First-principles data

Within r²SCAN+D3(BJ)-ATM, a neutral Se vacancy (VSe) (site 1 of 3) in a sheet of WMoSSe₃ (36-atom supercell) (remark: doubtful) is found to have an IP of 5.72 eV. Within HSE06 hybrid DFT, the Cs₂SCl₄Br₂ (101) surface (space group I4/mmm) (11.9 Å thick film) is found to have an IP of 6.52 eV. Within rVV10, a nanosheet of BiInSb₂Se₆ (space group Cm) (1-layer) (remark: doubtful) is found to have an IP of 5.67 eV. Within HSE06+D3(BJ), a nanosheet of SbSeO (space group C2) (thickness of 4 layers) is found to have an IP of 5.35 eV. the MgAuBiTe₃ (100) surface (space group P2₁/m) (8.4 Å thick film) was studied in TM, where its IP equals 3.91 eV. Within HISS, the TiWO₅ (010) surface (space group Cm) (7.6 Å thick film) is found to have an IP of 8.72 eV. Within rMS-RPBEl, the SnZrBr₆ (112̄0) surface (space group R3̄) (6.8 Å thick film) is found to have an IP of 6.67 eV. A nanosheet of Sb₂AsS₂ was studied in r2SCAN meta-GGA, where its IP equals 4.70 eV. the Na₃TaS₄ (100) surface (space group I4̄2m) (15.4 Å thick film) was studied in HSE06 hybrid DFT, where its IP equals 6.11 eV. Within HSE06+D3, a nanosheet of ZrSe₂I₂ (space group C2/m) (thickness of 4 layers) is found to have an IP of 6.29 eV. Within DFT (PBEsol), the Rb₂P₂MnS₆ (010) surface (space group P2₁/c) (12.2 Å thick film) is found to have an IP of 3.92 eV. Within HSE06 hybrid DFT, the (001) surface of CuGaOS (space group P21/c) (5.9 Å film) is found to have an IP of 6.68 eV. Within MGGAC, a nanosheet of LaPtI is found to have an IP of 5.37 eV. Within r2SCAN meta-GGA, Br substituting for I in a sheet of ThNI (12.5% Br) is found to have an IP of 6.20 eV. the BaIrGeO₆ (112̄0) surface (space group P312) (7.7 Å thick film) was studied in HSE06 hybrid DFT (remark: not the ground state), where its IP equals 7.22 eV. Within DFT-LDA, the (001) surface of SnGe2 (space group I41/amd) (18.0 Å film, hydrogen-capped) is found to have an IP of 4.13 eV. the PbSnS₂ (010) surface (space group C2/m) (8.2 Å thick film) was studied in r2SCAN meta-GGA (remark: doubtful: the cells may differ in a second way, such as a distortion that only some of them made, so their differences needn't come from the stated change), where its IP equals 4.63 eV. Within optB88-vdW, the Ba₂HgAsSb (010) surface (space group P2₁/m) (9.4 Å thick film) is found to have an IP of 3.93 eV. Within HSE06 hybrid DFT, a sheet of Sn2S3 (space group P21/m) (2 layers) is found to have an IP of 5.96 eV. When Sn2S3 (Pnma) is measured, the ionisation energy is 4.66 eV (single crystal, 300 K, XPS). Within HSE06 hybrid DFT, the Sr₂GeNAs (010) surface (space group P2₁/m) (5.9 Å thick film) is found to have an IP of 3.16 eV. Within DFT (PBEsol), a nanosheet of ScSe₂ is found to have an IP of 6.00 eV. Within DFT (PBEsol), the CsClF₆ (112̄0) surface (space group R3̄m) (5.7 Å thick film) is found to have an IP of 7.88 eV. the CsScCdBr₆ (112̄0) surface (space group P312) (14.0 Å thick film) was studied in HSE06 hybrid DFT, where its IP equals 7.65 eV. the BeH₂ (110) surface (space group I4̄2d) (8.3 Å thick film) was studied in mTASK, where its IP equals 8.68 eV. The (001) surface of BiCoO3 (space group Pnma) (10.6 Å film) was studied in HSE12+SOC, where its IP equals 5.28 eV. the LiMnF₄ (010) surface (space group P2₁/c) (7.0 Å thick film) was studied in r2SCAN meta-GGA, where its IP equals 7.51 eV. The (100) surface of Ca2Zr3O8 (space group C2/m) (5.2 Å film) was studied in DFT (PBEsol), where its IP equals 4.35 eV. A (001) film of KMnO4 (about 11 Å thick) was studied in PBEsol+U, where its IP equals 7.36 eV. Within DFT (PBEsol), the BaSrSi (100) surface (space group Pnma) (16.8 Å thick film) is found to have an IP of 1.78 eV. Within HISS, the ScInZnSe₃ (110) surface (space group Cmcm) (3.7 Å thick film) is found to have an IP of 5.63 eV. Within HSE06 hybrid DFT, the (010) surface of Ca2HfPbO6 (space group P21/c) (8.7 Å film) is found to have an IP of 7.13 eV. the InAlS₂ (100) surface (space group I4/mcm) (3.9 Å thick film) was studied in DFT (PBEsol), where its IP equals 5.54 eV.